DFT results

formula; symmetry; system; functional; shortest O-Cu interatomic distance [Å]
Cu (copper); No. 225; Mn_Cu + O_i defect complex, 108-site cell, d_pair = 4.07 Å, 1 host neighbor in common, CN(O–Cu) = 6; r2SCAN; 1.95